First-principles data

formula, space group, theory, result
Ni4CuN, C2/c, r²SCAN, "electrons per atom (filled shells, Ni 3d) 8.8; band centre from the Fermi level (filled shells, Ni 3d) -2.02 eV; electrons per atom (filled shells, Cu 3d) 9.8; band centre from the Fermi level (filled shells, Cu 3d) -2.64 eV; electrons per atom (filled shells, N 2p) 4.2; band centre from the Fermi level (filled shells, N 2p) -7.52 eV"
Rb₂CeSc₂S₆, "C2/m, monoclinic", r²SCAN+rVV10, field gradient Vzz (Rb) -6.63 ×10²¹ V/m²; field gradient's asymmetry (Rb) 0.04; quadrupole coupling size (Rb) 21.4 MHz; highest NQR line (Rb) 10.7 MHz; field gradient Vzz (Ce) 8.32 ×10²¹ V/m²; field gradient's asymmetry (Ce) 0.02
Rb₄BiNp₃Te₈, "R3̄m, rhombohedral", r²SCAN+rVV10, energy above hull 3 meV/atom; cohesive energy 3.79 eV/atom; density 6.12 g/cm³; formation energy with spin-orbit coupling -1.192 eV/atom
Ba₂Bi₃, "P4/mbm, tetragonal", r²SCAN+rVV10, width of hyperbolic range 0.00 eV; mean interband ε2 from 800 to 2500 nm 21